Formula, Symmetry, Method, "r2SCAN e-ph coupling parameter λ (incl. SOC correction, if any)"
Ho2Zn, I4/mmm, linear response in r2SCAN, 0.98
La6Pd13Zn4, Im-3m, linear response in r2SCAN, 0.25
FeB-type zirconium monogermanide, -, linear response in r2SCAN, 0.13
Ba4 Nb3 O10, I4/mmm, linear response in r2SCAN, 0.23
Zr2Si, I4/mcm, linear response in r2SCAN, 0.23
L10 PdZn, P4/mmm, linear response in r2SCAN, 0.18
N1 Ni2 Si2 Sr1, I4/mmm, linear response in r2SCAN, 0.21
Ge1 Sc1 Si1, Cmcm, linear response in r2SCAN, 0.43